Calculated properties

We ran PBEsol+DMFT on Pd3In (Pm-3m) (+1.6% uniaxial strain along [110]) and found that its largest persistent d-electron local moment in the paramagnet is 0.034 μB, its largest instantaneous d-shell magnetic moment is 0.680 μB and its mass enhancement m*/m is 1.056.
When trigonal K₂SeO₃ (P3̄m1) is calculated with DFT-LDA, the m_e* is 1.33 m_e.
When CoNi3Fe2 (P2/m) is calculated with SevenNet-l3i5 (machine-learned potential) (remark: without LO-TO splitting), the top zone-centre optical mode is 279 cm⁻¹.
When orthorhombic VW₂C₂N (Amm2) (using the NbW₂C₂N cell parameters) is calculated with GGA-PBEsol, the computed bandgap is 0.00 eV.
We ran PET-OMat-S (machine-learned potential) on monoclinic InGa₂BAs₃P (Cm) and found that its arithmetic mean of the Voigt and Reuss shear moduli is 38.46 GPa, its Young's modulus (Voigt–Reuss–Hill average) is 96.64 GPa, its maximum phonon frequency at Γ (simulation cell) is 587.3 cm⁻¹, its ΔH_mix relative to InGa₂BAs₄ (Cm) and InGa₂BP₄ (Cm) is 10.73 meV per atom, its Poisson's ratio (Hill) is 0.257 and its Vickers hardness H_V from an empirical formula is 5.807 GPa.
When trigonal AuGeBi (P3m1) is calculated with HSE, the K_0 is 43 GPa.
We ran SCAN+rVV10 on In5NAs4 (Imm2) and found that its formation energy per atom is -0.18 eV per atom.
When orthorhombic Al₄S₄TeSe (Imm2) is calculated with HSE, the computed bandgap is 3.47 eV.